compound & space group & case & theory & remark & result \\
\hline
AlN & - & Pt atom occupying an Al lattice site, charge -1, spin 1, about Cs symmetry, nucleus: N with 4 Al at 1.90 to 1.91 Å, 3.05 Å from the atom with the most spin & DD-PBE0 on HSE06 geometries & - & ¹⁴N isotropic hyperfine coupling constant 6.50 MHz; axial part b of the ¹⁴N hyperfine interaction (A∥ = a$_{iso}$ + 2b) 1.03 MHz; Voronoi atomic spin population ρ 0.044 electrons \\
h-BN & P63/mmc & Mg on B's site next to interstitial H, at the measured lattice, charge -1, spin 1/2, about Cs symmetry, nucleus: N with 1 H at 1.02 Å, 2 B at 1.44 Å and 1 Mg at 2.17 Å, 3.69 Å from the atom with the most spin & r2SCAN on HSE06 geometries & this charge is never the stable one; in a test radical the isotropic part was over 25% off the all-electron value & ¹⁴N isotropic hyperfine coupling constant 9.37 MHz; axial part b of the ¹⁴N hyperfine interaction (A∥ = a$_{iso}$ + 2b) 1.60 MHz \\
beta-Si$_{3}$N$_{4}$ & - & Pd atom occupying a Si lattice site, charge -2, spin 1, about Cs symmetry, nucleus: N with 3 Si at 1.73 to 1.77 Å, 3.11 Å from the atom with the most spin & PBEsol on HSE06 geometries & - & ¹⁴N isotropic hyperfine coupling constant 3.83 MHz; axial part b of the ¹⁴N hyperfine interaction (A∥ = a$_{iso}$ + 2b) 0.63 MHz; ¹⁴N quadrupole coupling constant e²qQ/h -2.14 MHz; Voronoi atomic spin population ρ 0.027 electrons \\
wurtzite GaN & P63mc & As on N's site next to Ca on Ga's site, charge 0, spin 1/2, about C3v symmetry, nucleus: N with 4 Ga at 1.94 to 1.97 Å, 3.18 Å from the atom with the most spin, mean of 3 alike & DD-PBE0 on HSE06 geometries & - & ¹⁴N isotropic hyperfine coupling constant 7.71 MHz; axial part b of the ¹⁴N hyperfine interaction (A∥ = a$_{iso}$ + 2b) 3.16 MHz; ¹⁴N quadrupole coupling constant e²qQ/h 0.50 MHz; Voronoi atomic spin population ρ 0.059 electrons \\
sinoite (Si$_{2}$N$_{2}$O) & - & defect pair of a P atom occupying a Si lattice site and a P atom occupying a Si lattice site, charge +1, spin 1/2, about C1 symmetry, nucleus: N with 1 P at 1.67 Å and 2 Si at 1.75 Å, 1.67 Å from the atom with the most spin & DD-PBE0 on HSE06 geometries & this charge is never the stable one & ¹⁴N isotropic hyperfine coupling constant 29.2 MHz; axial part b of the ¹⁴N hyperfine interaction (A∥ = a$_{iso}$ + 2b) 3.56 MHz; ¹⁴N quadrupole coupling constant e²qQ/h -2.95 MHz; Voronoi atomic spin population ρ 0.069 electrons \\